Computed values

Compound  System  Method  Remark  Result
SiO2 on Si(110)  interstitial H (charge +1; 3.0 Å into the amorphous SiO2 from the interface; nearest its centre are H at 0.0 Å, O at 1.0 Å and O at 1.8 Å) in a stack  PBEsol on HSE06 geometries  atoms' shifts narrowly missed their lab check; one small model of the interface  initial-state O 1s XPS shift produced by the defect at a single atomic site 3.3 Å from its center 0.91 eV; initial-state Si 2p XPS shift produced by the defect at a single atomic site 3.3 Å from its center 0.58 eV; initial-state O 1s XPS shift produced by the defect at a single atomic site 3.4 Å from its center 1.08 eV; initial-state O 1s XPS shift produced by the defect at a single atomic site 3.5 Å from its center 0.97 eV
bare Ru(0001) versus amorphous SiO2 with 4.1 OH per nm²  initial uptake of tricarbonyl(2,3-dimethylbutadiene)ruthenium after the inhibitor (dimethylamino)trimethylsilane (100 Pa; a full layer wherever it stays), precursor at 10 Pa  transition-state theory on optB88-vdW//r2SCAN+rVV10 (no better than guessing on published processes)  r2SCAN+rVV10 missed its lab check on sticking probabilities; first steps on ideal surfaces, not a film's selectivity; one patch of a glass that a learned potential made; the slab has a lower form; this approach missed its lab check on selectivity; uptake on Ru(0001) is rough; uptake on SiO2 is rough  log10 of the relative uptake rate on Ru(0001) versus SiO2 at 150 °C 29.3; log10 of the relative uptake rate on Ru(0001) versus SiO2 at 250 °C 23.9
loss of C2H4 from Mo(C2H4)(CO) to give Mo(CO) in the gas phase  -  ωB97M-V//ωB97X-D3(BJ)  not checked against measurements; a ground state's spin is unsure  bond cleavage energy at 0 K 1.52 eV
Te_Se point defect in suspended monolayer GaSe  -  rev-vdW-DF2  not checked against measurements  q = 0 formation energy w.r.t. solid Te and solid Se 0.57 eV
amorphous multicomponent oxide with In, Ga and Zn cations in a mole ratio of 1:4:1  O atom (bonded to 3 Ga; 1.72 Å from the defect) at interstitial H (charge -1; as a hydroxyl; nearest metals Ga at 2.4 Å, Ga at 2.4 Å, Ga at 2.4 Å, Ga at 2.5 Å and Ga at 2.8 Å)  HSE06 on r2SCAN geometries  such values missed their lab check; a learned potential made the glass; it may ionize in a larger cell; metals trap two of the electrons, and in HSE06 such forms are almost never as stable as charge +1  NQCC C_Q for ¹⁷O 4.39 MHz
the reaction Cu(hfac)2* → Cu(hfac)* + hfac* on Al-terminated θ-CuAl2(001)  hfac: hexafluoroacetylacetonate  harmonic transition-state theory on rev-vdW-DF2  this method missed its lab check on barriers; the surface itself rearranges; it probably has a faster way to split  300 °C reverse rate constant per site at unit coverages, log10(k/s⁻¹) -1.0
aqueous oxidation of the Si-H bond of Si(SiH3)(CH3)(OH)-H (a cluster model of silicon with carbon) by peracetic acid  3 more waters included explicitly, 1 mol dm⁻³ etchant, oxidation proceeds stepwise  ωB97M-V/SMD//B3LYP-D4  this method missed its lab check; the change with temperature is unreliable; a lower path may exist  activation free energy at 80 °C (largest rise from the reactants or any earlier minimum) 130.3 kJ mol⁻¹; log10 of the pseudo-first-order Eyring rate constant per bond in s⁻¹ at 80 °C and 1 mol/L etchant -6.4
gas-phase reaction WCp(CO)2(NO) → W(CO)2(NO) + Cp  -  ωB97M(2)//PBE0-D3(BJ)  not checked against measurements  DH_298 (bond dissociation enthalpy) 597.2 kJ mol⁻¹